Calculations on Sn4Cu3CaO12 in Im-3, #204 with HSE06, on the structure from r²SCAN+U yield an electronic permittivity of 4.24. Calculations on Al8CoTa2 in P4/mmm, #123 with r2SCAN yield a bulk modulus of 138 GPa. With HSE06, we obtain for Ga2GeSe in I-42d, #122 (temperature: 300) a lattice thermal conductivity along c at 300 K by the Boltzmann equation in HSE06 of 8.86 W/(m K). With Eliashberg theory (on r²SCAN's linear response, with PBEsol's spin-orbit correction), we obtain for C15 Ni2Hf a Sommerfeld coefficient γ in r2SCAN, with any correction for spin-orbit coupling of 5.96 mJ/(mol K²), a superconducting temperature by anisotropic Eliashberg theory in r2SCAN, with any correction for spin-orbit coupling of 0.8 K, an electron-phonon coupling λ of 0.52, a superconducting temperature by isotropic Eliashberg theory of 0.5 K, a London penetration depth without defects in r2SCAN, with any correction for spin-orbit coupling of 81 nm and a coherence length without defects in r2SCAN, with any correction for spin-orbit coupling of 520 nm. With r²SCAN+U, we obtain for MoBa3O6 in P21/c, #14 a static dielectric constant of 33.2. With G0W0@r²SCAN, we obtain for phe-beryllium phosphorus nitride an electrons' onset of fast impact ionisation by G0W0 of 10.73 eV, a theoretical band gap by G0W0, as the ionisation rates use it of 6.42 eV, a holes' onset of fast impact ionisation by G0W0 of 10.3 eV and a lifetime of electrons 15 eV above the conduction bottom by G0W0 of 2.04 fs. Calculations on Sc2CaTe4 in P2/m, #10 (temperature: 300, mass of: Ca, mass: 207.0) with Boltzmann equation in the hybrid HSE06, with Ca's mass set to 207 yield a mean lattice thermal conductivity at 300 K by the Boltzmann equation in HSE06, with one element's mass changed of 2.22 W/(m K), a lattice thermal conductivity in its best direction at 300 K by the Boltzmann equation in HSE06, with one element's mass changed of 2.81 W/(m K), a lattice thermal conductivity in its worst direction at 300 K by the Boltzmann equation in HSE06, with one element's mass changed of 1.38 W/(m K), a ratio of the best direction's lattice thermal conductivity to the worst's at 300 K by the Boltzmann equation in HSE06, with one element's mass changed of 2.04, a mean lattice thermal conductivity with one isotope of each element at 300 K by the Boltzmann equation in HSE06, with one element's mass changed of 2.25 W/(m K) and a mean width of the phonons, as a share of their frequency, at 300 K by the Boltzmann equation in HSE06, with one element's mass changed of 1.94 %. Calculations on CuYTe2 in P2/m, #10 with r²SCAN+rVV10 yield a lattice thermal conductivity along a at 300 K by the Boltzmann equation in r2SCAN of 1.53 W/(m K), a lattice thermal conductivity along b at 300 K by the Boltzmann equation in r2SCAN of 3.00 W/(m K), a lattice thermal conductivity along c at 300 K by the Boltzmann equation in r2SCAN of 2.14 W/(m K), a free path beyond which half of the heat is carried at 300 K by the Boltzmann equation in r2SCAN of 43.1 nm, a mean lattice thermal conductivity with one isotope of each element at 300 K by the Boltzmann equation in r2SCAN of 2.23 W/(m K) and a share of the heat-carrying phonons' scattering that is by four-phonon collisions at 300 K by the Boltzmann equation in r2SCAN of 19.0 %. Calculations on CrVO4-type titanium(III) phosphate in Cmcm, #63 with HSE06 yield a free path beyond which half of the heat is carried at 300 K by the Boltzmann equation in HSE06 of 37.4 nm and a share of the heat-carrying phonons' scattering that is by four-phonon collisions at 300 K by the Boltzmann equation in HSE06 of 4.5 %. With r2SCAN, we obtain for Ti2Mg3O7 in Cmc21, #36 a shear modulus of 89 GPa and a Young's modulus of 228 GPa. Calculations on CaY2O4 in Fd-3m with Boltzmann equation in r²SCAN yield a share of the lattice thermal conductivity that is tunnelling between modes at 600 K by the Boltzmann equation in r2SCAN of 6.64 %, a ratio of the best direction's lattice thermal conductivity to the worst's at 600 K by the Boltzmann equation in r2SCAN of 1.00, a lattice thermal conductivity in its worst direction at 600 K by the Boltzmann equation in r2SCAN of 7.68 W/(m K), a mean width of the phonons, as a share of their frequency, at 600 K by the Boltzmann equation in r2SCAN of 2.97 % and a mean lattice thermal conductivity in r2SCAN at 600 K of 7.68 W/(m K). Calculations on D03 Fe3Ga in Fm-3m with r2SCAN yield a largest atomic moment of 2.71 μB, a magnetisation of 1.84 T, a size of the spin polarisation at Fermi level of 72 % and a lead of parallel spins over the best other order of 113 meV per magnetic atom. As measured, it has an ordered moment of 2.18 μB (for Fe, 298 K, site D).